Computed values

Formula  Space group  Case  Method  Remark  Result
AgO$_{2}$  No. 63  -  SevenNet-l3i5 (machine-learned potential)  doubtful: it includes the strain energy of another functional's geometry  enthalpy of formation 0.47 eV per atom
GaAl$_{5}$P$_{6}$  No. 8  -  PET-MAD-S 1.6 (machine-learned potential)  -  atomic volume 20.5 Å3/atom
BaSr$_{2}$Ru$_{3}$O$_{9}$  No. 123  under uniaxial strain of -2% in the [100] direction  GGA-PBE  -  atomic volume 12.6 Å3/atom
hexagonal lanthanum oxide  -  -  PET-OMat-S+D3(BJ) (machine-learned potential)  -  G$_{H}$ 40.72 GPa; E$_{VRH}$ 109.5 GPa; elastic stiffness constant C$_{11}$ 207.4 GPa; elastic stiffness constant C$_{12}$ 124.6 GPa; elastic stiffness constant C$_{13}$ 83.02 GPa; elastic stiffness constant C$_{33}$ 124.8 GPa